## ordered Ga0.5Al0.5As (Cm, No. 8)
GGA-PBEsol results
atomic volume: 22.8 Å³/atom

## Co2Ni2PtAl5 (P2/m, No. 10)
SG4 results
atomic volume: 12.1 Å³/atom

## SnSi5 (Fmm2)
GGA-PBEsol results
atomic volume: 23.4 Å³/atom

## MnFe3Ni12 (P4/mmm, No. 123), uniaxial strain ∥ [110]: +0.5%
GGA-PBEsol results
atomic volume: 10.7 Å³/atom